First-principles data

| compound | case | functional | remark | result |
|---|---|---|---|---|
| amorphous InGaZnO4 of low density (5.53 g/cm³) | Ga atom (bonded to 4 O at 1.84 to 1.87 Å), defect-free, quenched sample 8 | LAK on r2SCAN geometries | such values missed their lab check; a learned potential made the glass | ⁷¹Ga C_Q 11.3 MHz |
| amorphous SiO₂ surface bearing 4.1 OH groups per nm² | reaction O-H* + Hf(NMe2)4 → O-Hf(NMe2)3* + HNMe2 (Hf(NMe2)4 = tetrakis(dimethylamido)hafnium) at a full inhibitor layer of butylphosphonic acid (bound by BuPO3H2 + OH* → PC4H10O3* + H2O; 3.4 per nm²), less one molecule per cell,, in-plane cell area 1.45 nm² | ωB97M-V//r2SCAN+rVV10 | not checked against measurements; one patch of a glass that a learned potential made; the slab has a lower form | ΔE_rxn (separated reactants → adsorbed products) -1.57 eV |